DFT results

According to DFT-LDA, tetragonal HgMnS2 in P-4m2 (remark: not the ground state) has a largest atomic spin magnetic moment of 4.169 Bohr magnetons. According to PBE+U, orthorhombic Pb5Ir3Eu2 in Cmc21 has a largest atomic spin magnetic moment of 6.740 Bohr magnetons.